Calculated properties

compound; symmetry; case; method; remark; result
MnFePt3Ni3; P-4m2; +3% biaxial strain in the (001) plane, other dimensions held; r2SCAN meta-GGA; -; "density of electronic states g(E) within roughly 0.2 eV on either side of the Fermi level 0.441 states/eV per atom; spin polarization near the Fermi level -33.29 %; largest atomic spin magnetic moment 4.029 μ_B; E_strain 30.89 meV atom⁻¹; average in-plane stress (tensile positive) 11.79 GPa"
CoAl; P3m1; -; DFT (PBE); -; "density of electronic states g(E) within roughly 0.2 eV on either side of the Fermi level 0.891 states/eV per atom; mean magnitude of the group velocity on the Fermi surface 2.425 10⁵ m/s; spin polarization near the Fermi level -43.83 %; largest atomic spin magnetic moment 1.291 μ_B"
WRu2; P-3m1; -; RPBE; -; "density of electronic states g(E) within roughly 0.2 eV on either side of the Fermi level 0.961 states/eV per atom; mean magnitude of the group velocity on the Fermi surface 3.666 10⁵ m/s"
HgSnAsBi; R3m; under 2 GPa; r2SCAN meta-GGA; -; density of electronic states g(E) within roughly 0.2 eV on either side of the Fermi level 0.394 states/eV per atom
Pt3NiSi4; Pm; biaxially strained by +2% in the (001) plane; LAK; -; density of electronic states g(E) within roughly 0.2 eV on either side of the Fermi level 0.239 states/eV per atom
AuSn2; Fm-3m; -; PBEsol+SOC; -; density of electronic states g(E) within roughly 0.2 eV on either side of the Fermi level 0.573 states/eV per atom
PtCd2Zn; P4/mmm; +1% uniaxial strain along [001]; DFT-LDA; -; "density of electronic states g(E) within roughly 0.2 eV on either side of the Fermi level 0.337 states/eV per atom; mean magnitude of the group velocity on the Fermi surface 9.708 10⁵ m/s; uniaxial tensile stress (negative in compression) 0.315 GPa"
TiTaSiGe; Pmm2; biaxially strained by +1.6% in the (010) plane, cell otherwise fixed; DFT (PBEsol); -; "density of electronic states g(E) within roughly 0.2 eV on either side of the Fermi level 0.524 states/eV per atom; E_strain 7.535 meV atom⁻¹; average in-plane stress (tensile positive) 4.730 GPa"
CoNiGeSi; Pm; -2.4% uniaxial strain along [100], other dimensions held; DFT (PBEsol); -; "density of electronic states g(E) within roughly 0.2 eV on either side of the Fermi level 0.325 states/eV per atom; E_strain 6.959 meV atom⁻¹; uniaxial tensile stress (negative in compression) -7.520 GPa"
Hf2ZrSe6; Immm; -; r2SCAN meta-GGA; -; density of electronic states g(E) within roughly 0.2 eV on either side of the Fermi level 0.249 states/eV per atom
Hf2V; P-3m1; under 1 GPa; DFT (PBE); -; density of electronic states g(E) within roughly 0.2 eV on either side of the Fermi level 1.032 states/eV per atom
RhCuAl2; P4/mmm; biaxially strained by +2% in the (001) plane; DFT (PBEsol); -; "density of electronic states g(E) within roughly 0.2 eV on either side of the Fermi level 0.354 states/eV per atom; mean magnitude of the group velocity on the Fermi surface 6.175 10⁵ m/s; E_strain 5.798 meV atom⁻¹; average in-plane stress (tensile positive) 3.373 GPa"
MoReS2Te2; P3m1; biaxially strained by -4.5% in the (0001) plane, cell otherwise fixed; PBE+D3(BJ); -; "density of electronic states g(E) within roughly 0.2 eV on either side of the Fermi level 0.336 states/eV per atom; average in-plane stress (tensile positive) -11.13 GPa"
TiNbC; P3m1; biaxially strained by -0.5% in the (0001) plane; DFT (PBE); -; "density of electronic states g(E) within roughly 0.2 eV on either side of the Fermi level 1.000 states/eV per atom; mean magnitude of the group velocity on the Fermi surface 2.525 10⁵ m/s; E_strain 0.899 meV atom⁻¹; average in-plane stress (tensile positive) -2.165 GPa"
L12 NbCo3; -; under 7.5 GPa; DFT (PBEsol); -; "density of electronic states g(E) within roughly 0.2 eV on either side of the Fermi level 0.890 states/eV per atom; mean magnitude of the group velocity on the Fermi surface 2.827 10⁵ m/s; modulus of rigidity (Hill average) 162.1 GPa; aggregate Young's modulus Y (VRH) 412.1 GPa; elastic stiffness constant C11 456.1 GPa; elastic stiffness constant C12 221.6 GPa"
Heusler Ni2ZnGe; -; under 1.5 GPa; DFT (PBE); -; "density of electronic states g(E) within roughly 0.2 eV on either side of the Fermi level 0.515 states/eV per atom; mean magnitude of the group velocity on the Fermi surface 5.963 10⁵ m/s"
Sr2RuSnO6; I4/m; uniaxially strained by +0.75% along [110]; DFT (PBE); not the ground state; "density of electronic states g(E) within roughly 0.2 eV on either side of the Fermi level 0.401 states/eV per atom; spin polarization near the Fermi level -99.59 %; largest atomic spin magnetic moment 1.415 μ_B; E_strain 0.259 meV atom⁻¹; uniaxial tensile stress (negative in compression) 1.383 GPa"
AlCu; P-6m2; uniaxially strained by +2% along [1-100]; r2SCAN meta-GGA; -; "density of electronic states g(E) within roughly 0.2 eV on either side of the Fermi level 0.227 states/eV per atom; mean magnitude of the group velocity on the Fermi surface 8.538 10⁵ m/s; E_strain 1.947 meV atom⁻¹; uniaxial tensile stress (negative in compression) 2.390 GPa"
ordered ReS0.5Se1.5; P3m1; -; DFT-LDA; -; density of electronic states g(E) within roughly 0.2 eV on either side of the Fermi level 0.716 states/eV per atom
ordered In0.5Ga0.5Sb; R-3m; -; LAK; -; "density of electronic states g(E) within roughly 0.2 eV on either side of the Fermi level 0.530 states/eV per atom; mean magnitude of the group velocity on the Fermi surface 9.227 10⁵ m/s"
zinc blende FeN; F-43m; uniaxially strained by +1.6% along [110]; optB88-vdW; -; "density of electronic states g(E) within roughly 0.2 eV on either side of the Fermi level 0.627 states/eV per atom; mean magnitude of the group velocity on the Fermi surface 3.719 10⁵ m/s; E_strain 1.811 meV atom⁻¹; uniaxial tensile stress (negative in compression) 3.739 GPa"
NbSn2SSe5; -; 2D form; DFT (PBEsol); -; density of electronic states g(E) within roughly 0.2 eV on either side of the Fermi level 0.224 states/eV per atom
RuMnO4; Cmmm; -; rVV10; doubtful; "density of electronic states g(E) within roughly 0.2 eV on either side of the Fermi level 0.500 states/eV per atom; spin polarization near the Fermi level 25.35 %; largest atomic spin magnetic moment 2.492 μ_B"
La2RuAlO6; P4/mmm; -; SCAN; -; density of electronic states g(E) within roughly 0.2 eV on either side of the Fermi level 0.359 states/eV per atom